Calculated properties

Hg4SSe2Te (space group I-42m), neutral H interstitial, 32-atom cell
functional: r2SCAN meta-GGA
largest shift of a host atom: 0.984 Å

(100)-oriented BaCuAlSi2 surface (space group I-4m2), slab thickness = 4.3 Å
functional: vdW-DF3-opt1
work function: 3.24 eV